Calculated properties

Na5CuO2Te [P4/mmm], Sb substituting for Te, 1 in 4 by N12 (remark: doubtful) -> net spin magnetic moment per cell 0.333 μB, largest local spin magnetic moment μ_spin 0.088 μB
cubic PuAl2 [Fd-3m], La-on-Pu substitution (LaPu), 1 in 16 by PBEsol+D3(BJ)-ATM (remark: doubtful: the moment doesn't fit the electron count, so bands are partly filled on this k-mesh) -> net spin magnetic moment per cell 5.117 μB, largest local spin magnetic moment μ_spin 4.819 μB
FeSeO3F [P21/c], neutral Se vacancy, 48-atom cell by PBEsol (remark: not the ground state) -> net spin magnetic moment per cell 40 μB, largest local spin magnetic moment μ_spin 3.908 μB
tungstenite (tungsten(IV) sulfide) [P63/mmc], Zn-on-W substitution (ZnW), 1 in 8 by vdW-DF-cx (remark: doubtful) -> net spin magnetic moment per cell 0.233 μB, largest local spin magnetic moment μ_spin 0.035 μB
triclinic FrBrCl3 [P1], neutral Cl-site vacancy (VCl) (site 1 of 6), 30-atom cell by optB86b-vdW -> net spin magnetic moment per cell 1 μB, largest local spin magnetic moment μ_spin 0.412 μB
tetragonal Mg2Cd3Se2Te3 [I-4m2], Bi-on-Mg substitution (BiMg), 1 in 6 by PBEsol (remark: doubtful: the moment doesn't fit the electron count, so bands are partly filled on this k-mesh) -> net spin magnetic moment per cell 0.631 μB, largest local spin magnetic moment μ_spin 0.191 μB
monoclinic In2Al5As5Sb2 [Cm], Pb-on-In substitution (PbIn) (site 2 of 2), 1 in 6 by r²SCAN+rVV10 (remark: doubtful) -> net spin magnetic moment per cell 0.333 μB, largest local spin magnetic moment μ_spin 0.050 μB
Fe6Co4PtNi [Amm2], Ir substituting for Co (next to 5 Co, 8 Fe and 1 Ni), 1 in 12 by BEEF-vdW (remark: doubtful) -> net spin magnetic moment per cell 70.91 μB
NaLiH2S2 [C2], As substituting for S, 1 in 8 by PBEsol+D3(BJ) -> net spin magnetic moment per cell 1 μB
tetragonal TlCuMnSe2 [I-4m2], neutral Mn on the Cu site (MnCu), 25-atom cell by PBEsol (remark: not the ground state; doubtful: the moment doesn't fit the electron count, so bands are partly filled on this k-mesh) -> net spin magnetic moment per cell 27.27 μB, largest local spin magnetic moment μ_spin 3.965 μB
In2Al2P3As [R3m], S substituting for As (next to 3 Al and 1 In), 1 in 6 by HSE06 (remark: doubtful) -> net spin magnetic moment per cell 1 μB
trigonal Hf2TiSiC4 [P3m1], Nb-on-Ti substitution (NbTi), 1 in 4 by TM (remark: doubtful) -> net spin magnetic moment per cell 0.242 μB, largest local spin magnetic moment μ_spin 0.016 μB
trigonal dimagnesium silicate [P-3m1], Pt-on-Mg substitution (PtMg) (site 2 of 2), 25% Pt by r²SCAN+D3(BJ) -> net spin magnetic moment per cell 2 μB, largest local spin magnetic moment μ_spin 1.307 μB
triclinic H3Sn2PCO3Cl2 [P-1], Si-on-P substitution (SiP), 1 in 4 by rVV10 -> net spin magnetic moment per cell 1 μB, largest local spin magnetic moment μ_spin 0.150 μB
trigonal Cs3H2F [P-3m1], neutral Cs self-interstitial (Cs_i), 24-atom cell by PBEsol -> net spin magnetic moment per cell 1 μB, largest local spin magnetic moment μ_spin 0.033 μB
epsilon-iron monosilicide, Cu-on-Si substitution (CuSi), 1 in 16 by PBEsol (remark: doubtful: the moment doesn't fit the electron count, so bands are partly filled on this k-mesh) -> net spin magnetic moment per cell 3.202 μB, largest local spin magnetic moment μ_spin 0.736 μB
orthorhombic potassium metaniobate [Amm2], Si-on-O substitution (SiO) (6-fold site), 1 in 18 by PBEsol -> net spin magnetic moment per cell 2 μB
monoclinic AuAgC4N4 [P2/c], Hg-on-Ag substitution (HgAg), 1 in 4 by r2SCAN -> net spin magnetic moment per cell 1 μB, largest local spin magnetic moment μ_spin 0.319 μB
tetragonal silicon(IV) oxide [I-42d], Li-on-Si substitution (LiSi), 25% Li by optPBE-vdW -> net spin magnetic moment per cell 3 μB, largest local spin magnetic moment μ_spin 0.589 μB
rhombohedral BiAlO3, Cu-on-Al substitution (CuAl), 1 in 8 by PBEsol -> net spin magnetic moment per cell 1.998 μB, largest local spin magnetic moment μ_spin 0.884 μB
SnI2 [C2/m], S substituting for I (site 2 of 3), 1 in 18 by optPBE-vdW (remark: doubtful) -> net spin magnetic moment per cell 0.043 μB, largest local spin magnetic moment μ_spin 0.004 μB
pyrochlore-type indium pyrosilicate, Li-on-Si substitution (LiSi), 1 in 8 by PBEsol -> net spin magnetic moment per cell 3 μB, largest local spin magnetic moment μ_spin 0.222 μB
triclinic H2CuFe2As2O10 [P-1], P-on-As substitution (PAs), 1 in 4 by WC (remark: not the ground state; doubtful) -> net spin magnetic moment per cell 18 μB, largest local spin magnetic moment μ_spin 4.037 μB
Rb2MgMnF6 [Fm-3m], Ca substituting for Mg, 1 in 4 by r2SCAN -> net spin magnetic moment per cell 20 μB, largest local spin magnetic moment μ_spin 4.458 μB